Compound  Space group  System  Method  Remark  Result
Ge(110) with adsorbed H covering the rest of the surface  -  band of the symmetric Si-H stretch of SiH3 bonded to Ge (one mode per cell) at the reacting site before the step SiH3* → SiH* + H2(g) (at two bonded surface atoms (Ge-SiH3 and Ge-H)), 1.4 nm² cell  DFT (PBEsol)  not checked against measurements  infrared intensity (per cell, field normal to the surface) 25 km/mol
Al(CH3)2Cp adsorbed on Al/Rh-terminated RhAl(110)  -  -  rev-vdW-DF2  this method missed its lab check on binding energies  harmonic free energy of adsorption at 10 Pa (200 °C) -0.83 eV; harmonic free energy of adsorption at 10 Pa (300 °C) -0.50 eV; harmonic free energy of adsorption at 10 Pa (400 °C) -0.17 eV
second intermediate in the aqueous cleavage of the Si-O bond of Si(OSiH3)2F-OSiH3 (a cluster model of SiO2) by HF with H3O⁺  -  3 further explicit waters, etchant at 1 mol/L, its parts already together, associative path; at this point: adduct  B3LYP-D4/C-PCM  -  Si-O distance (bond to the leaving group) 1.925 Å
zinc-blende GeSi  F-43m  Bi on Ge's site  r2SCAN meta-GGA  -  Bader charge of the Bi atom (defect charge +1) -0.20 e
reaction IrCp(CO)2* → IrCp(CO)* + CO* on Al/Ir-terminated IrAl(110)  -  -  r2SCAN+rVV10//rev-vdW-DF2  the same calculation in rev-vdW-DF2 missed its lab check  activation barrier from the adsorbed reactant 0.23 eV; energy of the transition state relative to the gas-phase reactant -3.06 eV
amorphous In-Ga-Zn oxide (In:Ga:Zn = 10:1:1)  -  O atom (bonded to 4 In; 3.15 Å from the defect) at an O vacancy (charge 0; the missing O was bonded to 3 In; nearest metals In at 1.8 Å, In at 1.8 Å, In at 3.0 Å, In at 3.2 Å and In at 3.5 Å)  HSE06 on r2SCAN geometries  such values missed their lab check; a learned potential made the glass  quadrupole coupling C_Q of ¹⁷O 3.46 MHz
the gas-phase dissociative electron attachment e⁻ + SnH → Sn + H⁻  -  -  ωB97M-V//ωB97X-D3(BJ)  not checked against measurements; an atom's spin-orbit lowering may be too small  thermochemical threshold energy at 0 K 1.79 eV
gas-phase dissociative ionization e⁻ + HfBr(NMe2)2 → HfBr(NMe2) + NMe2⁺ + 2 e⁻  -  -  r2SCAN-D4//ωB97X-D3(BJ)  not checked against measurements; the spin-orbit correction may lower a closed shell slightly too much; a ground state's spin is unsure; the ion is taken intact, though it has a lower isomer  thermochemical threshold energy at 0 K 12.58 eV